First-principles data

## ZnSiN2 (I-42d), -1.2% biaxial strain in the (001) plane
r2SCAN results
strain energy per atom: 2.871 meV/atom
mean in-plane stress σ∥ (positive = tensile): -3.684 GPa

## WSnO4 (Pnna), +0.5% biaxial strain in the (001) plane
PBEsol results
strain energy per atom: 0.318 meV/atom
mean in-plane stress σ∥ (positive = tensile): 0.716 GPa

## half-Heusler TaIrGe, (110)-plane biaxial strain: +2.4%
SevenNet-l3i5 (machine-learned potential) results
strain energy per atom: 14.21 meV/atom
mean in-plane stress σ∥ (positive = tensile): 5.137 GPa

## Si5CGe4 (I-4m2, no. 119), strained +2.4% in shear between [110] and [001]
PET-OMAD-S (machine-learned potential) results
strain energy per atom: 2.042 meV/atom
τ: 1.499 GPa

## MoSiGe (P3212), -0.75% biaxial strain in the (0001) plane
PET-MAD-S 1.6 (machine-learned potential) results
strain energy per atom: 1.734 meV/atom
mean in-plane stress σ∥ (positive = tensile): -2.699 GPa

## chalcopyrite CuGaSe2 (I-42d, no. 122), (110) in-plane biaxial strain of +2.25%, no out-of-plane cell relaxation
r2SCAN results
strain energy per atom: 10.76 meV/atom
mean in-plane stress σ∥ (positive = tensile): 3.340 GPa

## β-Si3N4, uniaxial strain ∥ [0001]: +1%
PET-OMat-S (machine-learned potential) results
strain energy per atom: 1.536 meV/atom
uniaxial stress (+ tensile, − compressive): 4.585 GPa

## Mg2Cd3Te5 (I-4m2, no. 119), uniaxial strain ∥ [100]: +1.6%
WC results
strain energy per atom: 0.936 meV/atom
uniaxial stress (+ tensile, − compressive): 0.539 GPa

## In4BiSb2Se (I-42m, no. 121), (100)-plane biaxial strain: -1%
PET-OMAD-S (machine-learned potential) results
strain energy per atom: 1.149 meV/atom
mean in-plane stress σ∥ (positive = tensile): -0.505 GPa

## InGaS3 (Cmc21, no. 36), uniaxial strain ∥ [100]: -3%
rVV10 results
strain energy per atom: 6.054 meV/atom
uniaxial stress (+ tensile, − compressive): -2.857 GPa

## CaO2 (C2/c, no. 15), (001)-plane biaxial strain: -4.5%
r2SCAN results
strain energy per atom: 36.28 meV/atom
mean in-plane stress σ∥ (positive = tensile): -10.65 GPa

## InGa5P3Sb3 (P3m1, no. 156), (11-20)-plane biaxial strain: -1%
PBEsol results
strain energy per atom: 1.678 meV/atom
mean in-plane stress σ∥ (positive = tensile): -1.024 GPa

## Ga2AlBP4 (P3m1, no. 156), (10-10) in-plane biaxial strain of +3%, no out-of-plane cell relaxation
r2SCAN+rVV10+SOC results
strain energy per atom: 24.42 meV/atom
mean in-plane stress σ∥ (positive = tensile): 6.747 GPa

## PtN2O2 (R-3m), +3% biaxial strain in the (0001) plane
LDA results
remark: doubtful: it relaxed to a cell whose proportions differ from the given one's by over 8%
strain energy per atom: 18.21 meV/atom
mean in-plane stress σ∥ (positive = tensile): 7.749 GPa

## YFI2 (P63/mmc), +3% biaxial strain in the (11-20) plane
vdW-DF results
strain energy per atom: 6.704 meV/atom
mean in-plane stress σ∥ (positive = tensile): 1.117 GPa

## Sn2Ge2Se3Te (Pm, no. 6), uniaxial strain ∥ [010]: +4.5%
rVV10 results
strain energy per atom: 6.514 meV/atom
uniaxial stress (+ tensile, − compressive): 1.619 GPa